Relaxed structures from a DFT study of PH3 adsorbed on bare tetragonal SrTiO3(001), TiO2-ended

They can include metastable forms and reference structures, such as a clean host or a free molecule. Learned potentials proposed many of the starting structures, and made any amorphous part.

A slab (H3O64PSr16Ti24), relaxed in r2SCAN+rVV10 with the first 40 atoms held:
108
Lattice="11.0046 0 0 0 11.0046 0 0 0 25" pbc="T T F"
O 1.368 1.44 5.019
O 4.113 1.425 5.011
O 6.871 1.44 5.019
O 9.615 1.425 5.011
O 1.376 4.192 5.007
O 4.133 4.176 5
O 6.878 4.192 5.007
O 9.636 4.176 5
O 1.368 6.943 5.019
O 4.113 6.928 5.011
O 6.871 6.943 5.019
O 9.615 6.928 5.011
O 1.376 9.694 5.007
O 4.133 9.679 5
O 6.878 9.694 5.007
O 9.636 9.679 5
Ti 2.747 2.672 5.094
Ti 8.249 2.672 5.094
Ti 5.495 5.42 5.092
Ti 10.997 5.42 5.092
Ti 2.747 8.175 5.094
Ti 8.249 8.175 5.094
Ti 5.495 10.922 5.092
Ti 10.997 10.922 5.092
Sr -0.001 2.709 6.84
Sr 5.502 2.709 6.84
Sr 2.739 5.46 6.839
Sr 8.241 5.46 6.839
Sr -0.001 8.211 6.84
Sr 5.502 8.211 6.84
Sr 2.739 10.963 6.839
Sr 8.241 10.963 6.839
O 5.492 0.015 6.94
O 10.994 0.015 6.94
O 2.755 2.787 6.94
O 8.258 2.787 6.94
O 5.492 5.518 6.94
O 10.994 5.518 6.94
O 2.755 8.29 6.94
O 8.258 8.29 6.94
O 1.5 1.287 8.877
O 6.996 1.284 8.885
O 4.248 1.532 8.896
O 9.756 1.526 8.892
Ti 2.743 2.67 8.893
Ti 8.248 2.671 8.927
O 1.254 4.041 8.899
O 6.753 4.041 8.9
O 4.003 4.283 8.912
O 9.509 4.285 8.912
Ti 5.478 5.424 8.891
Ti 10.98 5.424 8.89
O 1.499 6.792 8.874
O 6.999 6.79 8.881
O 4.248 7.035 8.892
O 9.751 7.036 8.889
Ti 2.743 8.176 8.889
Ti 8.247 8.17 8.893
O 1.255 9.542 8.892
O 6.754 9.541 8.898
O 4.005 9.786 8.912
O 9.506 9.783 8.916
Ti 5.481 10.928 8.891
Ti 10.975 10.931 8.891
O 0.031 0.016 10.847
O 8.265 2.752 10.85
O 0.026 5.543 10.844
O 5.516 0.019 10.855
Sr 5.479 2.732 10.948
O 2.751 2.75 10.853
Sr 2.718 5.479 10.941
O 5.514 5.53 10.851
Sr 5.478 8.233 10.939
O 8.251 8.25 10.852
Sr 10.976 8.24 10.938
O 2.752 8.255 10.85
Sr 2.715 10.985 10.941
Sr 10.96 2.734 10.961
Sr 8.222 5.462 10.96
Sr 8.221 10.991 10.955
Ti 2.672 2.742 12.696
Ti 5.415 5.505 12.692
Ti 10.938 5.511 12.686
Ti 2.67 8.247 12.693
Ti 8.176 8.242 12.694
Ti 5.413 10.984 12.695
Ti 10.929 10.994 12.689
O 1.416 1.389 12.806
O 4.166 1.361 12.79
O 6.912 1.381 12.802
O 9.674 1.35 12.765
Ti 8.138 2.728 12.771
O 1.436 4.136 12.791
O 4.186 4.122 12.774
O 6.925 4.127 12.776
O 9.705 4.145 12.757
O 1.423 6.891 12.797
O 4.166 6.87 12.788
O 6.922 6.882 12.802
O 9.672 6.877 12.795
O 1.436 9.634 12.785
O 4.182 9.617 12.776
O 6.933 9.634 12.787
O 9.688 9.621 12.768
P 8.878 3.141 15.307
H 10.264 2.945 15.459
H 8.819 4.494 15.7
H 8.466 2.575 16.538

A slab (H3O64PSr16Ti24), relaxed in r2SCAN+rVV10 with the first 40 atoms held:
108
Lattice="11.0046 0 0 0 11.0046 0 0 0 25" pbc="T T F"
O 1.368 1.44 5.019
O 4.113 1.425 5.011
O 6.871 1.44 5.019
O 9.615 1.425 5.011
O 1.376 4.192 5.007
O 4.133 4.176 5
O 6.878 4.192 5.007
O 9.636 4.176 5
O 1.368 6.943 5.019
O 4.113 6.928 5.011
O 6.871 6.943 5.019
O 9.615 6.928 5.011
O 1.376 9.694 5.007
O 4.133 9.679 5
O 6.878 9.694 5.007
O 9.636 9.679 5
Ti 2.747 2.672 5.094
Ti 8.249 2.672 5.094
Ti 5.495 5.42 5.092
Ti 10.997 5.42 5.092
Ti 2.747 8.175 5.094
Ti 8.249 8.175 5.094
Ti 5.495 10.922 5.092
Ti 10.997 10.922 5.092
Sr -0.001 2.709 6.84
Sr 5.502 2.709 6.84
Sr 2.739 5.46 6.839
Sr 8.241 5.46 6.839
Sr -0.001 8.211 6.84
Sr 5.502 8.211 6.84
Sr 2.739 10.963 6.839
Sr 8.241 10.963 6.839
O 5.492 0.015 6.94
O 10.994 0.015 6.94
O 2.755 2.787 6.94
O 8.258 2.787 6.94
O 5.492 5.518 6.94
O 10.994 5.518 6.94
O 2.755 8.29 6.94
O 8.258 8.29 6.94
O 1.494 1.285 8.886
O 7.003 1.286 8.878
O 4.254 1.526 8.894
O 9.75 1.532 8.897
Ti 2.746 2.672 8.927
Ti 8.245 2.67 8.893
O 1.25 4.042 8.901
O 6.756 4.04 8.898
O 4.006 4.286 8.909
O 9.504 4.284 8.912
Ti 5.478 5.423 8.891
Ti 10.979 5.425 8.891
O 1.496 6.791 8.884
O 7.001 6.792 8.876
O 4.247 7.035 8.893
O 9.751 7.035 8.893
Ti 2.745 8.173 8.893
Ti 8.245 8.177 8.89
O 1.252 9.541 8.894
O 6.757 9.54 8.89
O 4.003 9.784 8.913
O 9.507 9.786 8.911
Ti 5.473 10.93 8.891
Ti 10.985 10.929 8.891
O 5.535 0.01 10.846
O 2.764 2.753 10.85
O 5.529 5.537 10.845
O 0.015 0.016 10.853
Sr 10.981 2.732 10.947
O 8.253 2.752 10.853
O 0.011 5.528 10.854
Sr 8.216 5.478 10.941
Sr 5.474 8.235 10.938
Sr 10.98 8.237 10.938
O 2.748 8.259 10.852
O 8.254 8.256 10.85
Sr 8.222 10.983 10.941
Sr 5.458 2.73 10.962
Sr 2.718 5.469 10.951
Sr 2.722 10.998 10.963
Ti 8.176 2.741 12.696
O 4.192 4.138 12.749
Ti 5.427 5.501 12.687
Ti 10.913 5.511 12.694
Ti 2.675 8.244 12.694
Ti 8.172 8.243 12.694
Ti 5.436 10.986 12.688
Ti 10.919 10.988 12.693
O 4.185 1.342 12.774
O 1.41 1.39 12.787
O 6.924 1.386 12.806
O 9.671 1.364 12.789
Ti 2.635 2.757 12.771
O 1.424 4.136 12.791
O 6.934 4.133 12.793
O 9.688 4.125 12.776
O 1.415 6.888 12.793
O 4.166 6.872 12.786
O 6.922 6.891 12.793
O 9.666 6.873 12.792
O 1.435 9.64 12.797
O 4.19 9.615 12.775
O 6.942 9.635 12.79
O 9.688 9.62 12.773
P 3.388 2.401 15.311
H 4.777 2.594 15.439
H 3.327 1.061 15.745
H 2.996 3.005 16.531

A slab (H3O64PSr16Ti24), relaxed in r2SCAN+rVV10 with the first 40 atoms held:
108
Lattice="11.0046 0 0 0 11.0046 0 0 0 25" pbc="T T F"
O 1.368 1.44 5.019
O 4.113 1.425 5.011
O 6.871 1.44 5.019
O 9.615 1.425 5.011
O 1.376 4.192 5.007
O 4.133 4.176 5
O 6.878 4.192 5.007
O 9.636 4.176 5
O 1.368 6.943 5.019
O 4.113 6.928 5.011
O 6.871 6.943 5.019
O 9.615 6.928 5.011
O 1.376 9.694 5.007
O 4.133 9.679 5
O 6.878 9.694 5.007
O 9.636 9.679 5
Ti 2.747 2.672 5.094
Ti 8.249 2.672 5.094
Ti 5.495 5.42 5.092
Ti 10.997 5.42 5.092
Ti 2.747 8.175 5.094
Ti 8.249 8.175 5.094
Ti 5.495 10.922 5.092
Ti 10.997 10.922 5.092
Sr -0.001 2.709 6.84
Sr 5.502 2.709 6.84
Sr 2.739 5.46 6.839
Sr 8.241 5.46 6.839
Sr -0.001 8.211 6.84
Sr 5.502 8.211 6.84
Sr 2.739 10.963 6.839
Sr 8.241 10.963 6.839
O 5.492 0.015 6.94
O 10.994 0.015 6.94
O 2.755 2.787 6.94
O 8.258 2.787 6.94
O 5.492 5.518 6.94
O 10.994 5.518 6.94
O 2.755 8.29 6.94
O 8.258 8.29 6.94
O 1.496 1.288 8.884
O 7.001 1.288 8.88
O 4.25 1.53 8.893
O 9.751 1.532 8.893
Ti 2.746 2.67 8.909
Ti 8.248 2.67 8.894
O 1.253 4.041 8.901
O 6.756 4.04 8.898
O 4.005 4.283 8.912
O 9.505 4.283 8.909
Ti 5.479 5.424 8.893
Ti 10.98 5.424 8.893
O 1.496 6.791 8.88
O 7.001 6.792 8.875
O 4.248 7.035 8.89
O 9.751 7.035 8.891
Ti 2.746 8.172 8.894
Ti 8.247 8.174 8.892
O 1.252 9.542 8.897
O 6.756 9.542 8.894
O 4.003 9.785 8.912
O 9.505 9.786 8.909
Ti 5.476 10.926 8.893
Ti 10.981 10.926 8.893
O 5.526 0.018 10.848
O 0.012 5.529 10.85
O 5.527 5.537 10.845
O 8.256 8.255 10.849
O 0.013 0.019 10.851
O 2.758 2.749 10.856
O 8.258 2.752 10.852
Sr 8.22 5.479 10.947
Sr 5.475 8.236 10.945
Sr 10.979 8.235 10.945
O 2.752 8.253 10.852
Sr 8.22 10.982 10.947
Sr 5.47 2.731 10.952
Sr 10.983 2.732 10.953
Sr 2.719 5.473 10.952
Sr 2.719 10.987 10.955
Ti 2.666 2.742 12.73
Ti 8.175 2.741 12.698
O 4.192 4.13 12.747
Ti 5.428 5.499 12.69
Ti 10.921 5.501 12.693
Ti 2.673 8.242 12.697
Ti 8.173 8.244 12.695
Ti 5.427 10.994 12.692
Ti 10.921 10.991 12.694
O 1.417 1.385 12.783
O 4.174 1.358 12.774
O 6.922 1.387 12.795
O 9.672 1.365 12.789
O 1.43 4.131 12.772
O 6.936 4.133 12.784
O 9.689 4.123 12.774
O 1.42 6.885 12.796
O 4.169 6.869 12.789
O 6.923 6.889 12.79
O 9.67 6.87 12.785
O 1.433 9.635 12.785
O 4.187 9.623 12.77
O 6.937 9.634 12.781
O 9.687 9.622 12.77
H 2.222 1.962 15.133
H 4.168 2.676 15.147
H 2.585 4.004 15.205
P 2.997 2.854 15.93
